Calculated properties

## aluminate sodalite Cd4Al6O12S, V_{O}^0, 46-atom cell, μ_i = μ_i(pure element)
r2SCAN results
ΔE_f: 5.76 eV

## YWO4 (space group C2/c), Ba_{Y}, 1 out of 4
r2SCAN results
cell length a: 7.291 Å
cell length b: 11.13 Å
c-axis lattice parameter: 5.149 Å
average bond length at the dopant site (8 nearest neighbors): 2.668 Å
change in cell volume per atom: 5.937 %

## W5As4, slab cut parallel to the (110) plane, around 14 Å in thickness
PBEsol results
cell length a: 3.256 Å
cell length b: 13.55 Å
mean nearest-neighbour (NN) spacing: 2.528 Å
height difference Δz between the highest and lowest atoms: 11.61 Å

## SrY2Te4 (space group P2/m), neutral Y vacancy (site 1 of 2), 28-atom cell
r2SCAN results
average outward displacement of the defect's nearest neighbors: -0.268 Å
maximum change in position of a host atom: 0.666 Å

## Pd6Ag5Bi (010) surface (space group Cmmm), t_film = 12.5 Å
HSE06 results
remark: doubtful: it includes the strain energy of another functional's geometry
surface energy: 1.04 J/m2

## Mg3Si2 (100) surface (space group P4_32_12), t_film = 7.8 Å
LDA results
density of states within about 0.2 eV of the Fermi energy: 0.236 states/eV per atom

## K2PdS2 (010) surface (space group Cmc2_1), t_film = 17.2 Å
r2SCAN results
surface energy: 0.58 J/m2

## HfZrSe2Te2 (space group P-3m1), neutral Te-on-Se antisite (next to 3 Hf), 48-atom cell, from the pure elements
LDA results
remark: doubtful: it includes the strain energy of another functional's geometry
ΔE_f: 0.67 eV

## Ga2Al3Sb5 (100) surface (space group I-4m2), t_film = 6.5 Å
LDA results
remark: doubtful: it includes the strain energy of another functional's geometry
surface energy: 0.72 J/m2

## Al5P2Sb3 (space group Imm2)
PBEsol results
longitudinal sound velocity v_l (polycrystalline): 5.446 km/s
transverse acoustic velocity v_T in polycrystalline form: 3.050 km/s
Debye temperature from elastic constants: 344.3 K

## gallium orthoniobate (space group P2/c)
HSE06 results
calculated energy band gap: 4.76 eV

## Ti2Ni9Zn (space group P4/mmm), Ni_{Ti}^0, 48-atom cell, μ_i = μ_i(pure element)
r2SCAN results
remark: doubtful: it includes the strain energy of another functional's geometry
ΔE_f: 2.04 eV

## Ba2Au3Sn4Bi (space group P-4m2), Ba_{i}^0, supercell size: 30 atoms
r2SCAN results
density of states within about 0.4 eV of the Fermi energy: 0.373 states/eV per atom

## CsRb3Ge2Cl6Br2 (space group Amm2)
r2SCAN results
formation energy from the elements: -1.65 eV per atom

## Cu3AlTe4 (space group P-43m), Ga substituting for Al, 1 in 4
r²SCAN-L results
density of states within about 0.4 eV of the Fermi energy: 0.524 states/eV per atom

## Mg2Pb3S3Se2 (11-20) surface (space group R-3m), t_film = 4.0 Å
EV93 results
valence band maximum below the vacuum level: 4.92 eV

## Y2MnGa3 (space group P63/mmc), (10-10) surface, 14.3 Å film
r²SCAN+rVV10 results
magnetization M: 0.59 μB/atom

## TiAg4 (space group C2/m), W_{Ti}, 1 out of 6
MACE-MPA-0 (machine-learned potential) results
substitutional energy: 2.95 eV

## Y2Au2Pb (space group P42/mnm)
HSEsol results
remark: doubtful
density of states within about 0.4 eV of the Fermi energy: 0.326 states/eV per atom

## Pd2Pt8Ag (space group C2/m)
PBEsol results
atomic volume: 15.0 Å³ per atom

## Sc3HfPd4 (11-20) surface (space group R-3m), t_film = 4.6 Å
r2SCAN results
electron work function: 3.50 eV

## RbK2SbBr6 (space group R3), neutral Rb vacancy, 40-atom cell
r²SCAN+D3(BJ) results
calculated widest DOS gap near the Fermi level E_F: 3.218 eV
calculated occupied-unoccupied gap: 0.000 eV

## CdI2-type hafnium(IV) telluride, K_{Hf}, 1 out of 9
mBEEF results
density of states within about 0.4 eV of the Fermi energy: 0.351 states/eV per atom

## PdAu4In (space group C2/m), V_{Pd}^0, 36-atom cell, μ_i = μ_i(pure element)
r2SCAN results
ΔE_f: 0.82 eV